Calculated properties

Within DFT (LDA), triclinic ordered TaAs$_{1.25}$P$_{0.75}$ [P1] is found to have a mixing energy relative to TaAs$_{2}$ and TaP$_{2}$ in the C2/m structure of 13.13 meV/atom.